DFT results

amorphous phase of InGaZnO4 (270 K/ps quench), H on metal at an O vacancy holding one H (charge -1; with two electrons trapped on metals) | r²SCAN (remark: such values missed their lab check, which had only other elements; a learned potential made the glass; most sites may ionize in a larger cell; some sites aren't minima in HSE06; most sites include a lasting rearrangement of the glass; most sites are probably less stable than at charge +1) | size of the quadrupole coupling C_Q of ²H (mean over 22 sites): 0.066 MHz | size of the quadrupole coupling C_Q of ²H (lowest of 22 sites): 0.038 MHz | size of the quadrupole coupling C_Q of ²H (highest of 22 sites): 0.100 MHz | scatter (1σ) of the size of the quadrupole coupling C_Q of ²H (over 22 sites): 0.019 MHz | size of the quadrupole coupling C_Q of ²H (mean over the 6 sites where it's bonded to 1 Ga): 0.076 MHz | size of the quadrupole coupling C_Q of ²H (mean over the 3 sites where it's bonded to 1 Ga and 1 Zn): 0.067 MHz